MgZrAu2Si2 in P-6m2 by r2SCAN -> density 8.930 g/cm³, mean distance to the nearest neighbour 2.590 Å, lattice constant a 4.167 Å, lattice constant c 6.995 Å, mean distance from the Zr site to its 14 nearest neighbours 3.040 Å
rhombohedral Ca<sub>3</sub>MoO<sub>6</sub> in R3 by r2SCAN -> density 3.908 g/cm³, mean distance to the nearest neighbour 2.034 Å, lattice constant a 5.653 Å, lattice constant c 14.38 Å, mean distance from the Ca site to its 6 nearest neighbours 2.360 Å
monoclinic Si<sub>2</sub>GeO<sub>6</sub> in Cm by r2SCAN -> density 4.792 g/cm³, mean distance to the nearest neighbour 1.798 Å, lattice constant a 13.19 Å, lattice constant b 2.734 Å, lattice constant c 4.324 Å, β of the conventional cell 92.68 °
YLu3O8 in Cm by r2SCAN -> density 8.345 g/cm³, mean distance to the nearest neighbour 1.964 Å, lattice constant a 13.28 Å, lattice constant b 3.612 Å, lattice constant c 6.767 Å, β of the conventional cell 114.6 °
orthorhombic NaMgLa<sub>2</sub> in Pmm2 by r2SCAN -> density 4.119 g/cm³, mean distance to the nearest neighbour 3.462 Å, lattice constant a 3.583 Å, lattice constant b 4.933 Å, lattice constant c 7.415 Å, mean distance from the Na site to its 12 nearest neighbours 3.646 Å
rhombohedral Sc<sub>2</sub>In<sub>2</sub>YN<sub>5</sub> in R3m by r2SCAN -> density 6.350 g/cm³, mean distance to the nearest neighbour 2.300 Å, lattice constant a 3.305 Å, lattice constant c 39.68 Å, mean distance from the Y site to its 6 nearest neighbours 2.376 Å
SnHg3ZnTe5 in R3m by r2SCAN -> density 6.577 g/cm³, mean distance to the nearest neighbour 2.809 Å, lattice constant a 4.574 Å, lattice constant c 59.53 Å, mean distance from the Sn site to its 4 nearest neighbours 3.127 Å
CuAl in Pmma by r2SCAN -> density 5.790 g/cm³, mean distance to the nearest neighbour 2.570 Å, lattice constant a 4.263 Å, lattice constant b 2.725 Å, lattice constant c 4.470 Å, mean distance from the Cu site to its 12 nearest neighbours 2.637 Å [experimental value: CuAl (body-centered orthorhombic): density = 5.13 g/cm³]
NbZrTa2N4 in Pmm2 by r2SCAN -> density 11.43 g/cm³, mean distance to the nearest neighbour 2.200 Å, lattice constant a 3.007 Å, lattice constant b 5.571 Å, lattice constant c 5.222 Å, mean distance from the Nb site to its 6 nearest neighbours 2.237 Å
tetragonal MgTiGa<sub>2</sub> in P4/mmm by r2SCAN -> density 5.431 g/cm³, mean distance to the nearest neighbour 2.818 Å, lattice constant a 4.079 Å, lattice constant c 3.889 Å, mean distance from the Ti site to its 12 nearest neighbours 2.840 Å
tetragonal Ag<sub>2</sub>InAlSe<sub>4</sub> in I-4 by HSE06 -> density 5.282 g/cm³, mean distance to the nearest neighbour 2.494 Å, lattice constant a 6.084 Å, lattice constant c 11.44 Å, mean distance from the Al site to its 4 nearest neighbours 2.400 Å
CuAl2Se4 in I-42m by r2SCAN -> density 4.404 g/cm³, mean distance to the nearest neighbour 2.400 Å, lattice constant a 5.292 Å, lattice constant c 11.67 Å, mean distance from the Cu site to its 4 nearest neighbours 2.418 Å
tetragonal NaCu<sub>2</sub>AsTe<sub>4</sub> in I-42m by r2SCAN -> density 5.154 g/cm³, mean distance to the nearest neighbour 2.646 Å, lattice constant a 6.479 Å, lattice constant c 11.29 Å, mean distance from the Na site to its 4 nearest neighbours 3.006 Å
monoclinic ScIn<sub>2</sub>BN<sub>4</sub> in C2/m by r2SCAN -> density 6.467 g/cm³, mean distance to the nearest neighbour 2.053 Å, lattice constant a 10.49 Å, lattice constant b 2.973 Å, lattice constant c 5.671 Å, β of the conventional cell 97.45 °
monoclinic Zr<sub>3</sub>Ti<sub>6</sub>CN<sub>2</sub> in C2/m by r2SCAN -> density 5.406 g/cm³, mean distance to the nearest neighbour 2.127 Å, lattice constant a 7.710 Å, lattice constant b 8.573 Å, lattice constant c 5.599 Å, β of the conventional cell 94.10 °
rhombohedral MgPbF<sub>6</sub> in R-3 by r2SCAN -> density 6.180 g/cm³, mean distance to the nearest neighbour 2.123 Å, lattice constant a 6.654 Å, lattice constant c 7.263 Å, mean distance from the Mg site to its 12 nearest neighbours 2.567 Å